DFT results

crystal & symmetry & system & method & result \\
\hline
Cu2 Mg1 Sc1 & P6$_3$/mmc & - & MS-B86bl & calculated band gap E$_g$ 0.00 eV \\
K1 O3 Ru1 & P2$_1$/c & (0 1 0) facet, 8.2 Å film & r2SCAN & maximum site-projected spin moment 0.472 Bohr magnetons \\
Hf1 Pt2 Sc1 Sr1 & I-4m2 & - & MACE-MPA-0 (machine-learned potential) & C44 31.44 GPa; Poisson's ratio from the Hill-averaged bulk and shear moduli 0.325; speed of sound (longitudinal, polycrystalline) 3.539 km s⁻¹; polycrystalline transverse sound velocity 1.801 km s⁻¹; Debye temperature from elastic constants 208.2 K \\
Bi1 Sb1 Sc2 & P6$_3$/mmc & substitutional Cd impurity at the Sc site, 1 in 16 & r2SCAN & ΔE$_{sub}$ 2.67 eV \\
Hf4NO & P21/c & (001) surface, 14.0 Å film & r2SCAN & N(E) within ~0.2 eV of E$_F$ 0.708 states/eV per atom \\
La3IrIn3Sn2 & P31m & neutral La vacancy, 27-atom cell & PBEsol & N(E) within ~0.4 eV of E$_F$ 0.454 states/eV per atom \\
Sc2IrO6 & P42/mnm & (001) surface, 9.3 Å film & PBEsol & work function 3.88 eV \\
Ta4Pd & Fmmm & - & r2SCAN & average volume per atom 17.3 Å^3/atom \\